am-SiO$_{2}$ with a surface OH concentration of 4.1 per nm², C atom (in a molecule with no bond to the surface; bonded to 2 H, O and C; C-O 1.43 Å, C-C 1.51 Å; one of 2 alike) of intact adsorbed (3-aminopropyl)triethoxysilane, at a coverage of 0.69/nm² | PBEsol ΔSCF on r²SCAN+rVV10 geometries (remark: not checked against measurements; one small patch, and a learned potential made the glass; the surface is metastable, as it has a lower form) | core-level C 1s binding-energy shift (relative to C bonded to 2 H, O and C in gaseous APTES) 0.59 eV